Computed values

r2SCAN with HSE06 band edges predicts that a vacant Mg site in MgB7 (magnesium heptaboride) (Imma) (site multiplicity 4, Wyckoff letter e, coordinates 0 0.25 0.63) has a full width at half maximum of the emission band at 300 K for electron capture at charge -1 of 0.45 eV.
r2SCAN with HSE06 band edges predicts that In vacancy in Ca3In2Si3O12 (Ia-3d) has a full width at half maximum of the emission band at 300 K for electron capture at charge -2 of 0.78 eV.
r2SCAN with HSE06 band edges predicts that the F self-interstitial in Ba2Mg3F10 (C2/m) has a full width at half maximum of the emission band at 300 K for electron capture at charge 0 of 0.88 eV.
r2SCAN with HSE06 band edges gives a vacant O site in Mg3Nb2O8 (Cmce) (Wyckoff site 8f, x = 0, y = 0.24, z = 0.23) (remark: further charges may be stable) an emission linewidth at 300 K for hole capture by the +1 charge state of 0.67 eV.
r2SCAN with HSE06 band edges predicts that a vacant N site in sinoite (disilicon dinitride oxide) (remark: further charges may be stable) has a full width at half maximum of the emission band at 300 K for electron capture at charge +1 of 0.81 eV.
r2SCAN with HSE06 band edges gives a Cl-on-O substitution in Nb2P4O15 (P21) (2a (0.16, 0.21, 0.32)) (remark: further charges may be stable) an emission linewidth at 300 K for hole capture by the 0 charge state of 0.74 eV.
r2SCAN with HSE06 band edges gives a N-on-S substitution in LaCuOS (lanthanum copper oxysulfide) (P4/nmm) (remark: further charges may be stable) a full width at half maximum of the emission band at 300 K for electron capture at charge 0 of 0.42 eV.
r2SCAN with HSE06 band edges gives interstitial Ni in monoclinic ZrO2 (P21/c) (remark: further charges may be stable) an emission linewidth at 300 K for hole capture by the +1 charge state of 0.67 eV.
r2SCAN with HSE06 band edges gives Ge on Al's site in Al2GeO4F2 (Pnma) an emission linewidth at 300 K for hole capture by the -1 charge state of 0.83 eV.
HSE06 gives a Ti-on-Al substitution in θ-aluminium oxide (C2/m) (Wyck. 4i, x/a = 0.34, y/b = 0, z/c = 0.18) a full width at half maximum of the emission band at 300 K for electron capture at charge +1 of 0.84 eV.
DD-RSH-CAM predicts that interstitial Y in Y6MoO12 (R-3) (remark: further charges may be stable) has an emission linewidth at 300 K for hole capture by the +2 charge state of 0.72 eV.
r2SCAN+rVV10 with HSE06 band edges predicts that an Al-on-Sn substitution in Cs2CdSn3Se8 (P212121) (4a (0.23, 0.43, 0.98)) (remark: further charges may be stable) has a full width at half maximum of the emission band at 300 K for electron capture at charge 0 of 0.43 eV.
HSE06 gives a vacant O site in ε-molybdic oxide (site multiplicity 2, Wyckoff letter e, coordinates 0.6 0.25 0.18) (remark: further charges may be stable) an emission linewidth at 300 K for hole capture by the +1 charge state of 0.60 eV.
r2SCAN with HSE06 band edges predicts that a Mn-on-Sr substitution in alpha-strontium carbodiimide (Pnma) (remark: further charges may be stable) has a full width at half maximum of the emission band at 300 K for electron capture at charge +1 of 0.76 eV.
r2SCAN with HSE06 band edges predicts that a Dy-on-Mg substitution in Mg3MoN4 (Pmn21) (2a (0, 0.16, 0)) (remark: further charges may be stable) has an emission linewidth at 300 K for hole capture by the 0 charge state of 0.58 eV.
r2SCAN with HSE06 band edges gives Ge on Zr's site in HfZrO4 (Cmmm) an emission linewidth at 300 K for hole capture by the -2 charge state of 0.70 eV.